Simulation summary

Q: What does DFT (LDA) give for the YNi6Ge6 (10-11) surface [P6/mmm] (11.5 Å film)?
A: The theoretical band gap is 0.00 eV.

Task: estimate the DFT-HSE06 result for the MgYSc2Zn4 (10-10) surface [R-3m] (4.1 Å film).
Answer: theoretical band gap 0.00 eV

Q: What does DFT-PBEsol give for the (001) surface of AgBO2 [C2/c] (11.4 Å film)?
A: The theoretical band gap is 1.90 eV.

Q: What does DFT-HSE06 give for a slab cut parallel to the (100) plane of Ta4WC5 (about 14 Å thick ({211} on the underlying cubic axes), with Hf for the outermost Ta)?
A: The theoretical band gap is 0.00 eV.

Task: estimate the DFT-HSE06 result for the Cu7Zn2 (10-10) surface [P-62m] (18.0 Å film).
Answer: theoretical band gap 0.00 eV

Q: What does HISS give for the BaCF (010) surface [C2/m] (6.5 Å film)?
A: The theoretical band gap is 4.43 eV.

Task: estimate the GW (G₀W₀@PBEsol) result for Rb2SnBrCl5 [I4mm].
Answer: theoretical band gap 4.52 eV

Q: What does DFT (LDA) give for the (010) surface of Fe3Si4 [C2/m] (9.0 Å film)?
A: The theoretical band gap is 0.00 eV.

Task: estimate the optB88-vdW result for the LiNbWO6 (100) surface [P-421m] (7.0 Å film).
Answer: theoretical band gap 2.71 eV

Q: What does optB88-vdW give for Ba2TiMnSe6 [P-3m1]?
A: The theoretical band gap is 0.00 eV.

Q: What does DFT-HSE06 give for InGeGaTe3 [Fmm2]?
A: The theoretical band gap is 0.00 eV.

Task: estimate the DFT (LDA) result for the Mo2PtC (10-10) surface [P-3m1] (7.5 Å film).
Answer: theoretical band gap 0.00 eV